First-principles data

With r²SCAN+rVV10 with HSE06 band edges, we obtain for monoclinic ZnSiO3(110) on cubic Ar(111) a hole barrier from ZnSiO3 into Ar of 1.91 eV and an electron barrier from Ar into ZnSiO3 of -2.95 eV.

Calculations on the ZrSi2-type HfGe2(021)/monoclinic MgGeO3(110) interface with r²SCAN+rVV10 yield a minimum interfacial distance of 2.16 angstrom and an interface dipole barrier of 0.744 eV.

With r²SCAN+rVV10 with HSE06 band edges, we obtain for monoclinic In2Ge2O7(010) on monoclinic Y2Si2O7(010), fit 2 a hole barrier from In2Ge2O7 into Y2Si2O7 of -0.426 eV and an electron barrier from Y2Si2O7 into In2Ge2O7 of -3.17 eV.

With r²SCAN+rVV10 with HSE06 band edges, we obtain for the RuAl(110)/monolayer HfSe2 junction (remark: this method failed a lab check: a barrier's change between two contacts, against spectra) a barrier height ΦBn of 0.290 eV and a barrier height ΦBp of 0.846 eV.

Calculations on tetragonal ZrO2(100) on cubic Tm2O3(110) with r²SCAN+rVV10 with HSE06 band edges (remark: 4f levels left out) yield a hole barrier from ZrO2 into Tm2O3 of 0.144 eV and an electron barrier from Tm2O3 into ZrO2 of 0.192 eV.

Calculations on 1:2 ordered perovskite Ba3MgNb2O9(11-20) on cubic ZrO2(110) with r²SCAN+rVV10 with HSE06 band edges yield a hole barrier from Ba3MgNb2O9 into ZrO2 of -0.162 eV and an electron barrier from ZrO2 into Ba3MgNb2O9 of -0.899 eV.

Calculations on the hexagonal Pd2Ge(10-11)/cubic CaO(100) interface with r²SCAN+rVV10 yield a minimum interfacial distance of 2.16 angstrom and an interface dipole barrier of 1.65 eV.

Calculations on cubic HfN(100) deposited on cubic ScPtSb(100) with r²SCAN+rVV10 with HSE06 band edges (remark: this method failed a lab check: a barrier's change between two metals on one substrate) yield a barrier height ΦBn of 0.644 eV and a barrier height ΦBp of 0.133 eV.